When intermetallic Nb₂Au (space group Fmmm, no. 69) is calculated with DFT (r2SCAN), the calculated VBM–CBM gap is 0.00 eV.
When O1 Se1 Te1 (space group P2₁/m, no. 11) is calculated with hybrid DFT (HSE06), the calculated VBM–CBM gap is 1.94 eV.
When Ni₈AlAs₂ (nickel aluminum arsenide) (space group Immm, no. 71) is calculated with DFT (r2SCAN), the calculated VBM–CBM gap is 0.00 eV.
When SrPdF₅ (strontium palladium fluoride) (space group C2/c, no. 15) is calculated with hybrid DFT (HSE06), the calculated VBM–CBM gap is 2.86 eV.
We ran hybrid DFT (HSE06) on Sr3BCNCl2 (space group Pnma) and found that its calculated VBM–CBM gap is 2.75 eV.
When Zr₄NiSi (zirconium nickel silicide) (space group P4/mcc, no. 124) is calculated with DFT (r2SCAN), the calculated VBM–CBM gap is 0.00 eV.
When Sr₂CaPbS₄ (strontium calcium lead sulfide) (space group P2/m, no. 10) is calculated with hybrid DFT (HSE06), the calculated VBM–CBM gap is 3.07 eV.
When RbBiMnF₆ (rubidium bismuth manganese fluoride) (space group P312, no. 149) is calculated with r2SCAN+U, the calculated VBM–CBM gap is 3.74 eV.
When TiV4W2 (space group P1) is calculated with DFT (r2SCAN), the calculated VBM–CBM gap is 0.00 eV.
When Rb₂MgUTe₄ (rubidium magnesium uranium telluride) (space group P2/m, no. 10) is calculated with hybrid DFT (HSE06), the calculated VBM–CBM gap is 1.63 eV.
When Tl2ZnGeTe4 (space group I-42m) is calculated with hybrid DFT (HSE06), the calculated VBM–CBM gap is 0.70 eV.
We ran hybrid DFT (HSE06) on RuOF3 (space group P212121) and found that its calculated VBM–CBM gap is 2.38 eV.
When Pd3Pb2S2 (space group R-3m) is calculated with DFT (r2SCAN), the calculated VBM–CBM gap is 0.00 eV.
We ran hybrid DFT (HSE06) on RhCuAuIn (space group Pmmm) and found that its calculated VBM–CBM gap is 0.00 eV.
When CsBaTaS₄ (cesium barium tantalum sulfide) (space group P2₁/m, no. 11) is calculated with hybrid DFT (HSE06), the calculated VBM–CBM gap is 3.62 eV.
We ran hybrid DFT (HSE06) on Rb2TlFeCl6 (space group R-3m) and found that its calculated VBM–CBM gap is 2.29 eV.